First-principles data

When oxygen-vacancy–fluorine complex near the interface of an amorphous HfO$_2$ film on amorphous SiO$_2$ (in the amorphous HfO$_2$, 2.0 Å away from interface 1) is calculated with HISS (remark: one site in one model; the defect moves or rebonds away from this site; a lower structure may be missing; not checked against measurements), the passivation reaction energy referenced to F$_2$ molecules, with the Fermi level at mid-gap of amorphous HfO$_2$ (negative = exothermic) is -4.84 eV and the reaction energy for passivating the defect with HF and liberating 1/2 H$_2$, Fermi level at the middle of the amorphous HfO$_2$ band gap (exothermic negative) is -1.80 eV.
When the band of the symmetric Mo-C stretch of C bonded to three Mo, O and Ru (mixed with the antisymmetric Ru-C stretch of C bonded to three Mo, O and Ru; the lower in wavenumber of 2 such; one mode per cell) at the reacting site after the step Ru(dmbd)(CO)3 → Ru(dmbd)(CO)2* + CO* (dmbd = 2,3-dimethylbutadiene) on bare Mo(110) (1.1 nm² cell) is calculated with r2SCAN+rVV10 (remark: not checked against measurements; the product may have lower forms), the I$_{IR}$ per cell (E ⊥ surface) is 1.9 km/mol.
We ran GGA-PBEsol on an isolated Ti adatom on W(211) and found that its place-exchange energy with a surface atom is 0.352 eV.
When one impact of a neutral 50 eV Ar atom on H-terminated Si(100)-(2×1) (one H per dimer atom) (incident at 55° from the normal, on a line that passes 1.07 Å from H 1.4 Å above the top and 1.85 Å from Si at the top, slab at 0 K) is calculated with r2SCAN molecular dynamics (remark: one trajectory, not a mean), the final E$_k$(remaining atoms) at t = 370 fs is 8.93 eV, the final potential energy gain after 370 fs is 20.21 eV and the heat carried away to the surrounding material via damping during the entire 370 fs simulation is 9.95 eV.
When Rh on Al's site in Al8SbAs7 (F-43m) (an ordered alloy, on the 16e site with 3 As + 1 Sb neighbours at a mean 2.49 Å) is calculated with r2SCAN with HSE06 band edges (remark: less sure for a partly filled d or f shell), the transition level ε(1+/0) measured from the VBM is 0.65 eV, the transition level ε(1+/0) measured down from the CBM is 1.01 eV, the transition level ε(0/1-) measured from the VBM is 1.24 eV and the transition level ε(0/1-) measured down from the CBM is 0.42 eV.
We ran r2SCAN ΔSCF on r2SCAN+rVV10 geometries on a C atom (in CH3; bonded to 3 H, and to C of the surface) of reacted SiMe3(NMe2) (split into C4H12NSi (on C) and CH3 (on C)) on clean diamond(100)-(2×1) surface with symmetric dimers (coverage 0.99 × 10¹⁴ cm⁻²) (remark: its lab check passed, but had no case like this; other products may be lower) and found that its C 1s BE (vs. E$_{vac}$ of the adsorbate-free surface, one-point calibration to experiment) is 289.84 eV, its carbon 1s core-electron binding energy shift (ΔCEBE) from the same level in the substrate is -1.11 eV, its initial-state component of the C 1s binding energy shift with respect to the substrate line is -1.83 eV and its core-hole screening contribution to the C 1s BE shift relative to the substrate signal is 0.72 eV.
When an O$_{\mathrm{i}}$-W$_{\mathrm{Hf}}$ pair in HfZrO$_4$ (No. 7) (polar orthorhombic phase, Hf and Zr in alternate (001) planes, charge -2, spin 1, about C1 symmetry, nucleus: Zr with 8 O at 2.06 to 2.87 Å, 3.51 Å from the atom with the most spin) is calculated with PBEsol on HSE06 geometries (remark: hardly checked against measurements for such a metal; the isotropic part lacks core polarization), the anisotropic component (A∥ − A$_{iso}$)/2 of the ⁹¹Zr hyperfine tensor is -0.26 MHz.
We ran r2SCAN on HSE06 geometries on a Si$_{\mathrm{C}}$-Mg$_{\mathrm{Si}}$ pair in 4H-SiC (No. 186) (4H polytype, charge -1, spin 1/2, on the quasi-cubic site of C and the quasi-cubic site of Si, about C3v symmetry, nucleus: C with 3 Si at 1.81 to 1.84 Å and 1 Mg at 2.03 Å, 3.17 Å from the atom with the most spin, mean of 3 alike) (remark: in a test radical the isotropic part was over 25% off the all-electron value) and found that its carbon-13 contact hyperfine coupling is 27.8 MHz and its anisotropic ¹³C HFC A$_{aniso}$ (A∥ = A$_{iso}$ + 2A_aniso) is 6.50 MHz.
When removal of the dimethylacetamidinate ligand from Mg(OH)(Me-amd) in the gas phase, leaving Mg(OH) (Me-amd: N,N'-dimethylacetamidinato) is calculated with PBE0-D3(BJ)//ωB97X-D3(BJ) (remark: not checked against measurements), the bond strength (BDE, 0 K) is 4.13 eV.
When a S$_{\mathrm{O}}$-Cu$_{\mathrm{Zn}}$ pair in ZnO (charge +1, spin 1, about Cs symmetry, nucleus: Zn with 3 O at 1.94 to 1.95 Å and 1 S at 2.29 Å, 3.72 Å from the atom with the most spin, mean of 2 alike) is calculated with PBEsol on HSE06 geometries (remark: another electronic state than HSE06's), the ⁶⁷Zn quadrupolar coupling constant C$_Q$ is 16.2 MHz and the atomic spin population (Voronoi partitioning) is 0.015 electrons.
When the reaction SiH3CH3* → CH3* + SiH3* on Si-terminated CoSi2(111) precovered with 1.3 iPr-amd per nm² (1.49 nm² cell, iPr-amd: N,N'-diisopropylacetamidinate) is calculated with rev-vdW-DF2, the length of the breaking C-Si bond in the transition state is 2.30 Å, the magnitude of the imaginary frequency at the transition state in the rigid-slab approximation is 255 1/cm, the Bader charge on the adsorbate in the transition state (net) is -0.30 e and the zero-point energy correction to the forward activation energy is -0.03 eV.
We ran PBEsol on r2SCAN geometries on Cr on Ti's site in TiSi2 (Cmcm) (rich limits set by the pure elements or spontaneous vacancies, ignoring other compounds) (remark: not checked against measurements) and found that its solution energy of Cr under Ti-rich conditions, relative to bulk Cr is 2.03 eV and its solution energy of Cr under Si-rich conditions, relative to bulk Cr is 0.01 eV.
When cyclo[CCCH$_2$CH$_2$CHCHCH$_2$CH$_2$]* + O* → cyclo[CCCH$_2$CH$_2$CCHCH$_2$CH$_2$]* + OH* on Ir(100) is calculated with optB88-vdW//rev-vdW-DF2 (remark: not checked against measurements), the reaction energy for separately adsorbed reactants and products is -0.46 eV.
When Re_6 on clean Ta-terminated θ-TaN(0001) (prior to any reaction with the substrate) is calculated with r2SCAN+rVV10 (remark: this method missed its lab check; a larger cell may hold a lower, longer shape; the program warned about an electronic state; the slab's magnetism may be an artefact), the total energy difference, heaped or upright configuration minus flat-lying configuration is 1.68 eV.
When one He atom in vitreous Ta$_3$N$_5$ (at one cell's bottleneck, in a ring of 5 Ta and 5 N atoms, centred 1.91 Å from the nearest atom of the undisturbed glass, closest contact He to Ta 2.10 Å) is calculated with r2SCAN+rVV10 (remark: a learned potential made the glass; bonds of the glass change), the jump distance is 2.7 Å, the maximum displacement of any glass atom between the initial and final states of the hop is 0.8 Å, the hopping barrier for that one jump from its shallower minimum, using coarser settings is 0.06 eV and the ΔE‡ for that one hop from the deeper to the shallower site (coarser settings) is 1.14 eV.
When interstitial In in NbN (P-6m2) is calculated with PBEsol on r2SCAN geometries (remark: not checked against measurements; it pushes an atom of Nb off its site), the heat of solution of In from bulk indium is 14.01 eV.